Task: estimate the r²SCAN+rVV10 result for the reaction Ta(NMe2)5 → C10H29N5Ta* + H* (by C-H scission; Ta(NMe2)5 = pentakis(dimethylamido)tantalum) on bare Ru(0001) (1.01 nm² cell).
Answer: Bader net atomic charge of the reacting Ru at the saddle point 0.08 e, Bader net atomic charge of the reacting C at the saddle point 0.19 e and Bader net atomic charge of the reacting H at the saddle point -0.06 e